Calculated properties

PBEsol at r²SCAN's lattice gives O on C's site in 4H-SiC (P63mc) (4H polytype, charge +1, Cs symmetry) a ⟨d(O–Si)⟩ over 3 Si neighbors of the defect O of 1.893 angstrom.